Calculated properties

NbTi (space group I4₁/amd, #141) was studied in rev-vdW-DF2, where its electronic DOS in a window of about ±0.4 eV centered on the Fermi energy equals 1.615 states/eV per atom.

MoSi₄Ti₃ (space group Pm, #6) was studied in r2SCAN+rVV10, where its electronic DOS in a window of about ±0.2 eV centered on the Fermi energy equals 0.529 states/eV per atom.